Task: estimate the r²SCAN result for monoclinic scandium rhenium silicide Sc2ReSi2 [C2/m, No. 12].
Answer: magnetization M 0.00 Bohr magnetons per atom

Task: estimate the HSE06 result for cubic O3RbSb [Pn-3, No. 201].
Answer: theoretical E_g 3.72 eV

Q: What does r²SCAN+rVV10 give for hexagonal BeH2SiSr2 [P63/mmc, No. 194]?
A: The bulk modulus K is 49 GPa.

Q: What does the study of doping limits (r²SCAN, against HSE06's band edges) give for orthorhombic magnesium cadmium oxide MgCd2O3 [Cmc21, No. 36]?
A: The n-type doping limit below the CBM is -1.91 eV, the VBM-referenced Fermi energy at the hole-doping limit is 0.50 eV and the minimum of the electron and hole doping limits is -1.91 eV.

Task: estimate the r²SCAN+U result for IrVO4 [P21].
Answer: modulus of rigidity (G) 100 GPa and Young's modulus (Y) 264 GPa

Q: What does DD-RSH-CAM with spin-orbit coupling give for tetragonal platinum thorium oxide Pt2ThO4 [I41/a, No. 88]?
A: The theoretical E_g is 2.07 eV.

Task: estimate the r²SCAN+rVV10 result for Tl3LuInAlCl18 [P21212].
Answer: density 3.89 g/cm³, signed distance to the hull of all other phases (positive above) 30 meV/atom and crystal binding energy relative to isolated atoms 3.16 eV atom⁻¹

Task: estimate the r²SCAN+rVV10 result for the (111) surface of K2PbSnI2Cl4 [P21/c].
Answer: surface energy σ 0.24 J/m2

Q: What does r²SCAN+rVV10 give for tetragonal Ga2MgN4Si [I-42m, No. 121]?
A: The density is 4.72 g/cm³, the signed distance to the hull of all other phases (positive above) is 28 meV/atom and the crystal binding energy relative to isolated atoms is 5.01 eV atom⁻¹.

Task: estimate the r²SCAN result for triclinic La5N2O14Y [P-1, No. 2].
Answer: mean surface energy of the equilibrium morphology 0.36 J/m2, area fraction of the dominant facet family in the Wulff shape 39 %, flatness of the crystal's equilibrium form 1.15, degree of elongation of the equilibrium particle shape 1.7, sphericity of the equilibrium crystal shape 0.81 and ΔE_f (5 nm particle) -2.614 eV atom⁻¹

Q: What does r²SCAN+rVV10 give for orthorhombic cesium sodium lithium antimonide CsNaLiSb [Pmn21, No. 31]?
A: The cell volume per atom is 34.8 Å³ per atom.

Q: What does derived from HSE06, and from the study of self-trapping (r²SCAN+rVV10, with the carrier's self-interaction removed) give for monoclinic aluminum oxide Al16O23 [C2, No. 5]?
A: The theoretical band gap minus the self-trapped hole level depth is 2.52 eV.

Task: estimate the r²SCAN+rVV10 result for monoclinic MgRbSiTe3 [C2/m, No. 12].
Answer: density 4.21 g/cm³, signed distance to the hull of all other phases (positive above) -8 meV/atom and crystal binding energy relative to isolated atoms 3.28 eV atom⁻¹

Task: estimate the r²SCAN result for the (01-15) surface plane of rhombohedral zirconium beryllium carbide Zr2Be2C3 [R-3m, No. 166].
Answer: surface energy σ 1.53 J/m2

Task: estimate the r²SCAN result for cubic barium rhodium antimonide BaRhSb [P213, No. 198].
Answer: average energy of a set of vacancies 1.83 eV

Q: What does r²SCAN give for Sm2YAu3Sb4 [Cc]?
A: The cell volume per atom is 24.8 Å³ per atom.

Task: estimate the r²SCAN result for orthorhombic yttrium iridium tungsten oxide YIrWO6 [Pna21, No. 33].
Answer: formation energy from the elements -2.35 eV atom⁻¹

Q: What does r²SCAN+rVV10 give for monoclinic cesium gallium protactinium selenide Cs2GaPaSe5 [C2/m, No. 12]?
A: The theoretical smallest direct gap is 0.94 eV.

Task: estimate the r²SCAN result for ZrTaVCo3Sn2Bi [Cm].
Answer: formation energy from the elements -0.21 eV atom⁻¹

Task: estimate the HSE06+D3 result for orthorhombic cadmium zinc telluride CdZnTe2 [Pna21, No. 33].
Answer: formation energy from the elements -0.49 eV atom⁻¹

Task: estimate the PBEsol result for LaAc2GaN3 [P21].
Answer: modulus of rigidity (G) 50 GPa and Young's modulus (Y) 130 GPa

Q: What does r²SCAN give for orthorhombic intermetallic Mg2Ni3Pt [Cmcm, No. 63]?
A: The modulus of rigidity (G) is 59 GPa and the Young's modulus (Y) is 154 GPa.

Q: What does r²SCANh give for monoclinic B16Cu16OSe31 [P2, No. 3]?
A: The cell volume per atom is 16.8 Å³ per atom.

Q: What does r²SCAN+rVV10 give for trigonal CsLa2NaSb8Th5 [P-3m1, No. 164]?
A: The density is 7.11 g/cm³, the signed distance to the hull of all other phases (positive above) is 23 meV/atom, the crystal binding energy relative to isolated atoms is 4.89 eV atom⁻¹ and the D(E_F) is 0.40 per eV per atom.